alpha-FeSi2
functional: r2SCAN
dω/dP of the highest-frequency phonon: 4.3 cm-1/GPa
Grüneisen parameter of the highest-frequency mode: 1.49
γ_min for phonon modes with ω ≥ 50 cm-1: 1.03
K_0: 193 GPa
measured: bulk modulus = 182 GPa (α)